Calculated properties

- La2YScO6 (Pm), Ba substituting for La (site 2 of 2), site fraction 1/8: HSE06 calculated widest gap near the Fermi level 4.809 eV, calculated gap between filled and empty levels 0.000 eV, net spin moment of the cell 1 μB, largest spin moment on one atom 0.207 μB
- NaGeP(11-20) surface (P63mc), 7.2 Å slab: r²SCAN ionization potential 3.73 eV
- Ir2CoNi, (100)-cut slab, thickness ~7 Å, Pt replacing the outermost Co atoms: PBEsol density of states within about 0.2 eV of the Fermi level 1.444 states/eV per atom, spin polarisation near the Fermi level -9.14 %, largest spin moment on one atom 0.737 μB
- BaInP(100) surface (P4/nmm), 11.3 Å slab: r²SCAN work function 3.27 eV